DFT results

- NdOF [Pnma], (101) surface: r2SCAN+rVV10 specific surface energy 1.24 J m⁻²